We ran DFT-PBE on CoSO4 (space group Cmcm) (+2.4% biaxial strain in the (100) plane) and found that its net spin moment is 0.5 Bohr magnetons per atom.

When hexagonal CoTiGe (space group P-62m, no. 189) is calculated with DFT-PBE, the net spin moment is 0.1 Bohr magnetons per atom.

We ran DFT (LDA) on hexagonal manganese bismuth (space group P6$_3$/mmc, no. 194) (at 4.5 GPa) and found that its net spin moment is 1.3 Bohr magnetons per atom. When MnBi (NiAs type, low-temperature phase, P63/mmc) at ambient pressure is measured, the saturation moment per atom is 1.92 μB.

We ran rev-vdW-DF2 on monoclinic manganese(II) iodide (space group C2/m, no. 12) (+1.2% uniaxial strain along [010]) and found that its net spin moment is 0.0 Bohr magnetons per atom.